DFT results

Task: estimate the MACE-MPA-0 (machine-learned potential) result for half-Heusler TiPtGe (+3% (110) biaxial strain, out-of-plane dimension fixed).
Answer: energy difference ΔE with respect to the unstrained lattice 33.69 meV atom⁻¹ and avg. in-plane stress (+ = tension) 9.262 GPa

Task: estimate the SevenNet-l3i5+D3(BJ) (machine-learned potential) result for K2NaAuO (P4/mmm).
Answer: polycrystalline shear modulus in the Voigt-Reuss-Hill approximation 15.17 GPa, polycrystalline Young's modulus (Hill) 38.10 GPa, C11 52.50 GPa, C12 5.92 GPa, C13 14.85 GPa and C33 60.40 GPa

Q: What does SevenNet-0 (machine-learned potential) give for Rb2CdF2I2 (I4/mmm)?
A: The lowest Γ-point phonon frequency excluding acoustic modes (imaginary reported as negative) is 35.14 1/cm.

Task: estimate the DFT (LDA) result for NiCuP2 (P-3m1).
Answer: lowest Γ-point phonon frequency excluding acoustic modes (imaginary reported as negative) 92.86 1/cm

Q: What does PET-OMat-S (machine-learned potential) give for Rb2NaLiZn2Se4 (C222)?
A: The formation energy per atom is -1.00 eV/atom.

Q: What does DFT-r2SCAN give for Ca4AsSeSCl (I-4m2) (uniaxially strained by -1% along [100])?
A: The mean atomic volume is 25.0 Å³/atom.

Task: estimate the HSE12s result for VGaF6 (R-3).
Answer: calculated VBM–CBM gap 4.98 eV

Task: estimate the rVV10 result for Ge2InSbSe5 (R3m) (on the lattice of Ge2BiSbSe5).
Answer: avg. NN distance r_NN 2.769 angstrom and average nearest-neighbor distance at the 6-coordinate In site 2.884 angstrom